DFT results

NiAl2 in P-3m1 by EAM (force field) (remark: doubtful: it relaxed to a cell whose proportions differ from the given one's by over 8%) → V/N 15 Å³/atom